Within r2SCAN+rVV10 with HSE06 band edges, monolayer Bi$_2$Se$_3$/Zn(0001) (remark: this method failed a lab check: a barrier's change between two contacts, against spectra) is found to have a hole injection barrier of 1.656 eV.
the ScIr/Ge(110) metal-semiconductor junction was studied in r2SCAN meta-GGA, where its specific interfacial energy equals 0.66 J/m^2.